First-principles data

1. non-crystalline InGaZnO₄ formed by cooling at 3 kelvin per picosecond, Zn atom (bonded to 4 O at 1.96 to 2.13 Å), quenched structure 3, no defects: r2SCAN with semicore states (remark: such values missed their lab check; a learned potential made the glass) quadrupole coupling C_Q of ⁶⁷Zn 28.2 MHz